optB88-vdW//rev-vdW-DF2 gives the surface reaction CHC(CF₃)O(ads) + O(ads) → CC(CF₃)O(ads) + OH(ads) on Ir(100) (remark: not checked against measurements) a ΔE of reaction with adsorbates at infinite separation of 0.27 eV. rev-vdW-DF2 gives the reaction (MeCp)* → cyclo[C(CH2)CHCHCHCH]* + H* on Hf/N-terminated HfN(100) (remark: not checked against measurements) a ΔE of reaction with adsorbates at infinite separation of -0.34 eV. RPBE//rev-vdW-DF2 predicts that N(CH₃)₂ transfer from adsorbed Al(N(CH₃)₂) to the Al-terminated NiAl(100) surface leaving an adsorbed Al atom (remark: this method puts whole depositions too far uphill) has a ΔE of reaction with adsorbates at infinite separation of -0.48 eV. HSE06-D3(BJ)//r2SCAN+rVV10 gives the etch step *ZrCl2 + HCl(g) → *ZrCl2-Cl + H (on 1 O), where Cl is shared with Zr (HCl splitting its H-Cl bond; once the site has reacted with 2 HCl) on pristine (001) facet of monoclinic-phase ZrO₂ (1.07 nm² supercell) (remark: not checked against measurements; the surface is metastable, as it has a lower form) an E_rxn (product minus isolated reactants) of -1.37 eV and a ΔE of the same dissociation, separated reactants to lowest-energy product found, bonding not necessarily as in the equation of -1.43 eV.